| Crystal | Symmetry | Case | Theory | Result |
|---|---|---|---|---|
| trigonal ZrLu2N3 | No. 164 | - | r²SCAN | ρ × λ parallel to the c axis 35.86 10⁻¹⁶ Ω m² |
| tetragonal Al3Pt2Nb | No. 123 | - | r²SCAN | ρ × λ parallel to the c axis 15.26 10⁻¹⁶ Ω m² |
| ZrTiB4 | P6/mmm | - | r2SCAN+rVV10 | ρ × λ parallel to the c axis 29.82 10⁻¹⁶ Ω m² |
| tetragonal PtLaAg | No. 129 | in the MgLaPt lattice | r²SCAN | ρ × λ parallel to the c axis 17.00 10⁻¹⁶ Ω m² |
| tetragonal InV2 | No. 139 | uniaxially strained by +1.5% along [001] | r²SCAN | ρ × λ parallel to the c axis 52.52 10⁻¹⁶ Ω m²; energy difference ΔE with respect to the unstrained lattice 1.724 meV/atom; uniaxial stress σ (positive in tension) 2.362 GPa |
| tetragonal ordered Ba0.5Sr0.5GaAl | No. 99 | - | GGA-PBEsol | ρ × λ parallel to the c axis 123.3 10⁻¹⁶ Ω m²; isotropic Poisson ratio (VRH) 0.200; longitudinal wave velocity of the polycrystalline aggregate 3.943 km/s; transverse elastic wave velocity in the polycrystal 2.414 km/s; Debye temperature from elastic constants 269.4 K |
| tetragonal PtIr | No. 123 | - | GGA-PBEsol | ρ × λ parallel to the c axis 3.534 10⁻¹⁶ Ω m² |
| tetragonal Ru2LaSiAs | No. 107 | - | r²SCAN | ρ × λ parallel to the c axis 10.20 10⁻¹⁶ Ω m² |